Calculated properties

## La₂LiMg₃Pd₄ in C222, no. 21
PET-MAD-S 1.6 (machine-learned potential) results
shear modulus (VRH average): 20.83 GPa
VRH Young's modulus: 56.79 GPa
highest Γ-point phonon frequency of the simulation cell: 366.4 1/cm
enthalpy of mixing ΔH_mix from the I4/mmm end members Mg₂LaPd₂ and Li₂LaPd₂: -4.068 meV per atom
Poisson's ratio from the Hill-averaged bulk and shear moduli: 0.363
aggregate compressional wave velocity V_P: 3.946 km/s

## CN₃VW₃ in Pmm2, no. 25
PET-OMat-S (machine-learned potential) results
shear modulus (VRH average): 211.5 GPa
VRH Young's modulus: 530.5 GPa
Poisson's ratio from the Hill-averaged bulk and shear moduli: 0.254
aggregate compressional wave velocity V_P: 6.866 km/s
isotropic aggregate V_S: 3.943 km/s
elastic-constant Debye temperature T_D: 604.9 K

## ScAuZnIn in F-43m
PET-OMAD-S (machine-learned potential) results
shear modulus (VRH average): 19.70 GPa
VRH Young's modulus: 55.21 GPa
elastic constant C11: 99.64 GPa
elastic constant C12: 89.77 GPa
elastic constant C44: 44.75 GPa
Poisson's ratio from the Hill-averaged bulk and shear moduli: 0.401

## IrRu₇ in P-6m2, no. 187
PET-OMAD-S (machine-learned potential) results
shear modulus (VRH average): 193.9 GPa
VRH Young's modulus: 487.2 GPa
elastic constant C11: 600.6 GPa
elastic constant C12: 180.7 GPa
elastic constant C13: 199.6 GPa
elastic constant C33: 641.6 GPa

## SrYRu2Si2 in P4mm
PET-OMat-S (machine-learned potential) results
shear modulus (VRH average): 38.62 GPa
VRH Young's modulus: 92.00 GPa
elastic constant C11: 171.8 GPa
elastic constant C12: 51.25 GPa
elastic constant C13: 29.26 GPa
elastic constant C33: 33.22 GPa

## Zn2SnTe4 in I-4
DFT (PBEsol) results
shear modulus (VRH average): 18.95 GPa
VRH Young's modulus: 47.66 GPa
elastic constant C11: 49.31 GPa
elastic constant C12: 26.67 GPa
elastic constant C13: 23.72 GPa

## Au₃Br₃Cs₃KRb₂ in Cm, no. 8
PET-MAD-S 1.6 (machine-learned potential) results
shear modulus (VRH average): 6.36 GPa
VRH Young's modulus: 15.91 GPa
Poisson's ratio from the Hill-averaged bulk and shear moduli: 0.252
aggregate compressional wave velocity V_P: 2.048 km/s
isotropic aggregate V_S: 1.180 km/s
elastic-constant Debye temperature T_D: 110.8 K

## Si₁₁Sn in Pmm2, no. 25
PET-OMAD-S (machine-learned potential) results
shear modulus (VRH average): 44.24 GPa
VRH Young's modulus: 112.5 GPa
Poisson's ratio from the Hill-averaged bulk and shear moduli: 0.271
empirical-model Hv: 6.680 GPa
aggregate compressional wave velocity V_P: 7.074 km/s
isotropic aggregate V_S: 3.964 km/s

## Co₂MnNi₂ in C2/m, no. 12
MEAM (force field) results
shear modulus (VRH average): 72.71 GPa
VRH Young's modulus: 192.6 GPa
highest Γ-point phonon frequency of the simulation cell: 290.8 1/cm
Poisson's ratio from the Hill-averaged bulk and shear moduli: 0.324
aggregate compressional wave velocity V_P: 5.703 km/s
isotropic aggregate V_S: 2.909 km/s

## AlBiS₂ in P2/c, no. 13
PET-OMat-S (machine-learned potential) results
shear modulus (VRH average): 23.10 GPa
VRH Young's modulus: 62.35 GPa
Poisson's ratio from the Hill-averaged bulk and shear moduli: 0.350
aggregate compressional wave velocity V_P: 4.240 km/s
isotropic aggregate V_S: 2.039 km/s
elastic-constant Debye temperature T_D: 242.0 K

## VB3 in R-3m
PET-OMat-S (machine-learned potential) results
shear modulus (VRH average): 200.1 GPa
VRH Young's modulus: 468.3 GPa
elastic constant C11: 586.4 GPa
elastic constant C12: 89.48 GPa
elastic constant C13: 137.1 GPa
elastic constant C33: 304.5 GPa

## PoS₃Sr₄ in Pm-3m, no. 221
PET-MAD-S 1.6 (machine-learned potential) results
shear modulus (VRH average): 30.97 GPa
VRH Young's modulus: 76.18 GPa
highest Γ-point phonon frequency of the simulation cell: 190.6 1/cm
enthalpy of mixing ΔH_mix from the Fm-3m end members SrPo and SrS: 117.1 meV per atom
Poisson's ratio from the Hill-averaged bulk and shear moduli: 0.230
aggregate compressional wave velocity V_P: 4.461 km/s

## BiLa₆PSe₄ in C2/m, no. 12
PET-OMat-S (machine-learned potential) results
shear modulus (VRH average): 30.68 GPa
VRH Young's modulus: 79.03 GPa
Poisson's ratio from the Hill-averaged bulk and shear moduli: 0.288
aggregate compressional wave velocity V_P: 3.988 km/s
isotropic aggregate V_S: 2.177 km/s
elastic-constant Debye temperature T_D: 233.4 K

## BeGeSb₂ in I-42d, no. 122
PET-OMat-S (machine-learned potential) results
shear modulus (VRH average): 32.85 GPa
VRH Young's modulus: 81.39 GPa
elastic constant C11: 82.63 GPa
elastic constant C12: 38.49 GPa
elastic constant C13: 35.40 GPa
elastic constant C33: 83.68 GPa

## MgZnSnO4 in Imma
rigid-ion Morse (force field) results
shear modulus (VRH average): 69.41 GPa
VRH Young's modulus: 180.7 GPa
Poisson's ratio from the Hill-averaged bulk and shear moduli: 0.301
aggregate compressional wave velocity V_P: 6.581 km/s
isotropic aggregate V_S: 3.509 km/s
elastic-constant Debye temperature T_D: 517.6 K

## Pb₄S₂SnTe₃ in Cm, no. 8
DFT (r2SCAN) results
shear modulus (VRH average): 18.59 GPa
VRH Young's modulus: 46.80 GPa
Poisson's ratio from the Hill-averaged bulk and shear moduli: 0.259
aggregate compressional wave velocity V_P: 2.784 km/s
isotropic aggregate V_S: 1.588 km/s